First-principles data

La2RuAlO6 (space group P4/mmm) by DFT-PBEsol → atomic volume 11.4 Å^3/atom
trigonal PbHgSeTe (space group P3m1) by DFT-PBE → atomic volume 38.2 Å^3/atom